Simulation summary

InGaZnO4 in P2/m, vacancy of Zn next to interstitial H, Ga and Zn ordered in rows, charge -1, atom: O with 1 H at 0.98 Å and 3 In at 2.22 to 2.23 Å, 1.0 Å from the defect by r2SCAN ΔSCF (remark: such values missed their lab check) => core-level O 1s binding-energy shift (relative to the same site in the perfect crystal) 1.40 eV, core-level O 1s binding-energy shift (relative to the mean over O's sites in the perfect crystal) 1.16 eV, initial-state part of the O 1s shift (relative to the same site in the perfect crystal) 0.71 eV, final-state (screening) part of the O 1s shift (relative to the same site in the perfect crystal) 0.69 eV
a-SiO₂ (4.1 OH/nm²), reaction O-H* + HfI4 → O-HfI3* + HI at a full inhibitor layer of acetic acid (bound by AcOH + OH* → C2H3O2* + H2O; 3.4 per nm²), less one molecule per cell,, 1.45 nm² periodic slab, gas held at 10 Pa by transition-state theory on r2SCAN+rVV10 (remark: not checked against measurements; an unconfirmed saddle; one patch of a glass that a learned potential made; the slab has a lower form; with estimated vibrations) => Arrhenius activation energy of the reaction from the adsorbed state (250 °C) 0.59 eV, log10 of the prefactor of the reaction from the adsorbed state in s⁻¹ (250 °C) 13.1, log10 of the rate constant of the reaction from the adsorbed state in s⁻¹ (250 °C) 7.5, log10 of the reverse rate constant in s⁻¹ (250 °C) 9.4, log10 of the reaction probability per collision (250 °C) 0.0
regular Si-O bond near the interface of SiO2 on the polar faces of Al0.25Ga0.75N, 1.6 Å into the amorphous SiO2 from interface 1, the metal face, (0001), of Al0.25Ga0.75N against SiO2, total charge 0, reaction: Si-O + H2 → Si-H + H-O by r2SCAN+rVV10 (remark: one path at one site in one model; may include a change elsewhere in the stack; not checked against measurements) => forward barrier 1.24 eV, reverse barrier 1.52 eV, reaction energy (final less initial state) -0.28 eV
atomic I adsorbed on Si-terminated hexagonal MoSi2(10-11) by rev-vdW-DF2 (remark: this method missed its lab check; the surface itself rearranges) => adsorption energy (negative if bound) -2.68 eV, formation energy (against HI(g) and H2(g)) -1.56 eV
Ag in Fm-3m, Ag migration by the vacancy mechanism, path: a nearest-neighbour hop by GGA-PBEsol (remark: this method missed its lab check) => migration barrier at a hydrostatic volume change of -1.5% 0.751 eV, migration barrier at a hydrostatic volume change of +1.5% 0.689 eV, migration barrier at -2% biaxial strain in the (111) plane in the most favourable orientation 0.757 eV, migration barrier at +2% biaxial strain in the (111) plane in the most favourable orientation 0.645 eV, migration barrier at -1% strain under uniaxial stress along [100] in the most favourable orientation 0.695 eV, migration barrier at +1% strain under uniaxial stress along [100] in the most favourable orientation 0.664 eV
beta-Si3N4 in P63/m, Sb on Si's site, charge 0, spin 1/2, about Cs symmetry, nucleus: Si with 4 N at 1.67 to 1.74 Å, 3.07 Å from the atom with the most spin, mean of 2 alike by r2SCAN on HSE06 geometries (remark: this charge is never the stable one; the isotropic part lacks core polarization) => isotropic ²⁹Si hyperfine coupling a -6.67 MHz, axial ²⁹Si hyperfine coupling b (A∥ = a + 2b) -2.55 MHz
Mg2Cu in Fddd, with a the shortest axis and c the longest by HSE (remark: not checked against measurements) => ballistic conductance per area (across the (001) plane) 0.488 ×10¹⁵ S/m², ballistic conductance per area (across the (100) plane) 0.597 ×10¹⁵ S/m², ballistic conductance per area (across the (010) plane) 0.528 ×10¹⁵ S/m², ballistic conductance per area (across the (110) plane) 0.574 ×10¹⁵ S/m², ballistic conductance per area (across the (101) plane) 0.592 ×10¹⁵ S/m², ballistic conductance per area (across the (011) plane) 0.514 ×10¹⁵ S/m²
hydroxyl-terminated α-Al₂O₃(0001), 15.3 bridging OH per nm², reaction O-H* + HfCl4 → O-HfCl3* + HCl (first ligand exchange), surface cell area 1.37 nm² by ωB97M-V//r2SCAN+rVV10 (remark: r2SCAN+rVV10 missed its lab check on barriers; other bonds change too) => reverse barrier (from the adsorbed products) 0.85 eV
CH2CHCH adsorbed on Si-terminated TaSi2(10-12) by r2SCAN+rVV10//rev-vdW-DF2 (remark: the same calculation in rev-vdW-DF2 missed its lab check) => formation energy (against CH4(g) and H2(g)) 2.52 eV
one O atom on free-standing monolayer h-BN with a single N vacancy, the relaxed defect's two sides differ, and one is called the upper, at the transition state for passing through by r2SCAN+rVV10 => harmonic wavenumber of the guest with the sheet held still (highest mode) 818 cm-1, harmonic wavenumber of the guest with the sheet held still (2nd highest mode) 728 cm-1
Pd2Al3 in P-3m1, interstitial Al, in an open site, not as a dumbbell, lowest such form found by r2SCAN + dilute-defect thermodynamics with r2SCAN vibrations (remark: not checked against measurements) => log10 of the equilibrium concentration per lattice site at 400 °C (stoichiometric crystal) -4.0, log10 of the equilibrium concentration per lattice site at 400 °C (0.2 at.% excess Al) -3.3, log10 of the equilibrium concentration per lattice site at 400 °C (0.2 at.% excess Pd) -5.0
tetragonal BaTiO3 in P4mm, Si on O's site, on the 1b site with 2 Ti neighbours at a mean 2.05 Å, in the growth that favours it most, with chemical potentials relative to the elements of -0.73 eV for Si and -5.08 eV for O by r2SCAN with HSE06 band edges (remark: the perfect host is probably unstable at 0 K; not checked against measurements) => formation energy with Fermi level at valence band top (charge +4) -6.92 eV, formation energy with Fermi level at valence band top (charge +3) -3.95 eV, formation energy with Fermi level at valence band top (charge +2) -1.23 eV, formation energy with Fermi level at valence band top (charge -2) 12.10 eV
interfacial F in the Ir(111)/Ti-TiN(111) coincidence interface (Ti-terminated TiN), one solute atom per 1.02 nm², with TiN strained 0.8% and 0.8% to fit a 16:13 surface-cell match at 13.9° rotation by r²SCAN (remark: this method missed its lab check; an idealized interface, with no sites tried inside the TiN; the conductor would break within itself first) => Rice-Wang change in the work of separation per solute atom (negative if embrittling) (solute on the TiN fracture surface) -4.31 eV, change in the work of separation per area (solute on the TiN fracture surface) -0.67 J/m²
polar orthorhombic (Pca2_1) HfO₂, Si on 6.25% of cation sites, dopants filling adjacent cation planes in turn, planes normal to the polar phase's c axis, crossing pathway (O through the cation planes, via Pbcm), uniform ferroelectric switching in a Hf₃₀Si₂O₆₄ supercell at zero stress by LDA (remark: the same calculation in r2SCAN+rVV10 missed its lab check; real films switch at far lower fields) => intrinsic coercive field from the path's steepest slope (forward) 26.0 MV/cm, intrinsic coercive field from the path's steepest slope (backward) 26.1 MV/cm
Si in Fd-3m, slip by 1/2[1-10] on (111), in the shuffle set, with 2×10²⁰ free holes per cm³ by r²SCAN (remark: not checked against measurements) => unstable stacking fault energy (also relaxed sideways) 1751 mJ/m², fraction of the slip at the energy's maximum (also relaxed sideways) 0.5
otherwise H-saturated 4H-SiC(112̄0), reaction PH2* → PH* + H* (decomposition of an adsorbed fragment; the group's H moves to a surface C atom that is bonded to its site) at two bonded surface atoms (Si-PH2 and bare C), surface cell area 1.07 nm² by r2SCAN+rVV10 (remark: this method missed its lab check on barriers) => activation barrier 1.02 eV, reverse barrier 1.84 eV
bare (110) face of tungsten, iodoethane adsorbed, 1.13 nm² periodic slab, gas held at 10 Pa by transition-state theory on rev-vdW-DF2//r2SCAN+rVV10 (remark: this method missed its lab check on desorption) => log10 of the equilibrium fractional coverage by the intact molecule, ignoring reactions (250 °C) -0.3
gaseous ZrCl(NMe2)2⁺, singlet, cation of: chlorobis(dimethylamido)zirconium by ωB97X-D3(BJ) => zero-point energy 4.531 eV
*CH₃C(CH)(CH₃)NH₂ → *CH₃C(C)(CH₃)NH₂ + *H over Ir(111) by rev-vdW-DF2 (remark: this method missed its lab check) => activation barrier from the adsorbed reactant 0.48 eV
Ni(acac)2 adsorbed on Ni/Si-terminated NiSi(111) precovered with 2.6 H per nm², 1.54 nm² cell, acac: acetylacetonate by rev-vdW-DF2 => shortest bond from adsorbate Ni to surface Si 2.37 Å, shortest bond from adsorbate C to surface Si 2.05 Å, shortest bond from adsorbate O to surface Si 1.73 Å, longest C-C bond length within the adsorbate 1.53 Å, longest Ni-O bond length within the adsorbate 2.13 Å, longest C-O bond length within the adsorbate 1.46 Å
amorphous In-Ga-Zn oxide (In:Ga:Zn = 1:3:2), Ga atom (neighbours O at 1.80, 1.90 and 1.92 Å; nearest metal In at 3.03 Å; 2.33 Å from the defect) with the most spin in its sphere at an O vacancy holding one H (charge 0; as H on metal; the missing O was bonded to 1 In and 3 Ga; nearest metals Ga at 1.7 Å, In at 2.2 Å, Ga at 2.3 Å, Ga at 2.4 Å and Ga at 3.0 Å) by LAK on r2SCAN geometries (remark: a learned potential made the glass; this form is never the stable one in HSE06) => net s spin on the atom (in its PAW sphere) 0.083 electrons, net p spin on the atom (in its PAW sphere) 0.097 electrons, net d spin on the atom (in its PAW sphere) 0.008 electrons
O-precovered Ru(0001) (0.25 ML, hcp sites, 2×2), surface Ru atom (bonded to 9 Ru, and to I of the adsorbate; 1.2 Å below the adsorbate-free surface's top heavy atom; one of 5 alike) beside reacted TiI4 (split into ITi (on O and Ru) and 3 × I (on Ru)), surface coverage 0.99 nm⁻² by r2SCAN+rVV10 (remark: other products may be lower) => shortest bond length Ru-Ru 2.55 Å, longest bond length Ru-Ru 2.76 Å, bond length Ru-I (to the adsorbate) 2.76 Å
PtAl in P213, free-standing 0.34 nm thick (110) film, 6 atomic layers, both faces Al-terminated and cut 0.65 Å above the next Al/Pt layer, 300 K, current along [1-10] by RPBE on rescaled r2SCAN geometries (remark: not checked against measurements) => ballistic conductance per width (Fermi level shifted by -0.2 eV) 2.17 G₀/nm, ballistic conductance per width (Fermi level shifted by -0.1 eV) 2.18 G₀/nm, ballistic conductance per width (Fermi level shifted by +0.1 eV) 2.81 G₀/nm, ballistic conductance per width (Fermi level shifted by +0.2 eV) 2.85 G₀/nm
elementary step Ti(NH₃)F₃* → Ti(NH₃)F₂* + F* at the N/Ti-terminated (100) surface of TiN by rev-vdW-DF2 (remark: this method missed its lab check) => activation barrier from the adsorbed reactant 1.09 eV